First-principles data

Compound; System; Method; Remark; Result
amorphous In-Ga-Zn oxide (In:Ga:Zn = 2:1:1); "In atom (bonded to 6 O; 3.70 Å from the defect) at interstitial H (charge -1; as H on metal; nearest metals In at 1.8 Å, In at 2.7 Å, Zn at 2.8 Å, Zn at 2.9 Å and Zn at 3.5 Å)"; HSE06 on r²SCAN geometries; "such values missed their lab check, which had only other elements; a learned potential made the glass; usually not the lowest form at this charge"; ¹¹⁵In quadrupole coupling C_Q (eQV_zz/h) -50 MHz
amorphous InGaZnO_x (In/Ga/Zn molar ratio 10/1/1); "In atom (neighbours O at 2.08, 2.10, 2.16 and 2.17 Å; H at 1.89 Å; nearest metal Ga at 3.22 Å; 1.89 Å from the defect) at two interstitial H from a split H2 (charge 0; as one H on metal and a hydroxyl; the metals nearest to either H are In at 1.9 Å, In at 2.0 Å, In at 2.5 Å, In at 2.6 Å and In at 2.7 Å)"; LAK on r²SCAN geometries; "such values missed their lab check, which had only other elements; a learned potential made the glass; the sign means little, as η is near 1"; "¹¹⁵In quadrupole coupling C_Q (eQV_zz/h) 204 MHz; asymmetry parameter of the nuclear quadrupole interaction 0.92"